Computed values

## TiTeSe2S2 [P-1]
HSE06+D3(BJ) results
computed band gap: 0.46 eV

## Pt1 Se6 Sn2 [P-31m], (0001) biaxial strain, ε = +0.75%
HSE results
computed band gap: 1.42 eV

## Al4 Br1 Cl1 I2 Se4 [P1]
SCAN0 results
computed band gap: 3.83 eV

## Ge1 Sc2 Se1 Te3 [R3m]
rVV10 results
computed band gap: 0.00 eV

## Cl1 Se1 Y1 [Pmmn]
r2SCAN+D3(BJ) results
computed band gap: 2.70 eV

## MoNi2Al [P4/mmm], on the lattice of MoRu2Al
r²SCAN results
computed band gap: 0.00 eV

## Be1 Hg3 Se1 Te3 [Pmm2]
evGW0@r2SCAN results
computed band gap: 0.53 eV

## Cu1 Nb1 O3 [C2/m], (100) biaxial strain, ε$_∥$ = +3%, ε$_⊥$ = 0
DD-RSH-CAM results
computed band gap: 3.10 eV
measured: unstrained Cu1 Nb1 O3 (C2/m): band gap = 2.0 eV (approximate value)

## Al3 As1 Ga1 P3 [P3m1]
SCAN+rVV10 results
computed band gap: 1.61 eV

## S2 Sc1 [C2/m], lattice fixed to that of LuS$_2$
HSE results
computed band gap: 2.53 eV

## Ag2 Ge1 S1 Te2 [Cmc2$_1$]
PBE0 results
computed band gap: 1.36 eV

## HfTiNbGa [P4mm]
WC results
computed band gap: 0.00 eV

## In1 O3 Sb1 [R3m], under 4.5 GPa pressure
DD-PBE0 results
computed band gap: 5.30 eV

## gamma-SrRh$_2$As$_2$, ε = +3.6% along [001], all other strain components zero
MS2 results
computed band gap: 0.00 eV

## S3 Se1 Zr2 [Pm]
HSE results
computed band gap: 1.43 eV

## GaBP2 [P-4m2], +1.6% uniaxial strain along [100], other dimensions held
PBEsol+D3 results
computed band gap: 0.35 eV